Computed values

triclinic Zr<sub>2</sub>Cu<sub>2</sub>P<sub>3</sub> [P-1], substitutional As on the P site (next to 4 Cu and 3 Zr), 1 in 12 by GAM -> density of states within about 0.4 eV of the Fermi energy 0.379 states/eV per atom
PtNb<sub>2</sub>S<sub>6</sub>, neutral Nb vacancy defect in a sheet, 27-atom cell by MS-B86bl (remark: doubtful: the average over energy may be far from the value at the Fermi level itself, and can even change the other way) -> density of states within about 0.4 eV of the Fermi energy 0.170 states/eV per atom
monoclinic TaRh<sub>2</sub> [C2/m] by LDA -> density of states within about 0.4 eV of the Fermi energy 1.086 states/eV per atom
Co3Pt3Cu [R3m], Fe substituting for Co (site 1 of 3), 16.7% Fe by PBEsol -> density of states within about 0.4 eV of the Fermi energy 1.071 states/eV per atom, spin polarization around the Fermi energy -55.75 %, total magnetic moment per cell 13.61 Bohr magnetons, largest atomic spin magnetic moment 2.796 Bohr magnetons
hexagonal Zr<sub>4</sub>AlC<sub>2</sub>Sb [P-6m2] by LAK -> density of states within about 0.4 eV of the Fermi energy 0.375 states/eV per atom
tetragonal manganese mononitride [I4/mmm], substitutional B on the N site, 1 in 16 by HSE06 -> density of states within about 0.4 eV of the Fermi energy 0.218 states/eV per atom, spin polarization around the Fermi energy -1.99 %, total magnetic moment per cell 1.407 Bohr magnetons, largest atomic spin magnetic moment 3.579 Bohr magnetons
cubic V<sub>6</sub>RhCo [Pm-3], neutral Co vacancy defect, 32-atom cell by PBEsol -> density of states within about 0.4 eV of the Fermi energy 1.085 states/eV per atom
orthorhombic Hf<sub>4</sub>Ir<sub>3</sub>Cu [Pmm2] by optB88-vdW -> density of states within about 0.4 eV of the Fermi energy 0.627 states/eV per atom
orthorhombic MgPtPdAg [Pmmm], neutral Mg vacancy defect, 32-atom cell by r2SCAN -> density of states within about 0.4 eV of the Fermi energy 0.433 states/eV per atom
BaSrPtZn [R3m], Ca substituting for Sr, 1 in 7 by r2SCAN+SOC -> density of states within about 0.4 eV of the Fermi energy 0.703 states/eV per atom
cubic PdAl<sub>2</sub> [Fm-3m], substitutional Pt on the Pd site, 25% Pt by PBEsol (remark: doubtful) -> density of states within about 0.4 eV of the Fermi energy 0.339 states/eV per atom
trigonal TaNb<sub>3</sub>W<sub>2</sub>C<sub>3</sub> [P3m1], neutral Ta-on-W antisite (site 1 of 2), 36-atom cell by PBEsol -> density of states within about 0.4 eV of the Fermi energy 0.391 states/eV per atom
hexagonal Hf<sub>4</sub>C<sub>2</sub>SbTe [P-6m2], substitutional Mo on the Sb site, 1 in 4 by HSE06 -> density of states within about 0.4 eV of the Fermi energy 0.251 states/eV per atom
1T-palladium ditelluride, substitutional Ir on the Pd site, 11.1% Ir by optPBE-vdW -> density of states within about 0.4 eV of the Fermi energy 0.502 states/eV per atom
monoclinic SnReS<sub>4</sub> [Cm] by vdW-DF -> density of states within about 0.4 eV of the Fermi energy 0.339 states/eV per atom
orthorhombic NbIr [Pmma], substitutional Zr on the Nb site (site 1 of 2), 1 in 12 by HSEsol -> density of states within about 0.4 eV of the Fermi energy 0.673 states/eV per atom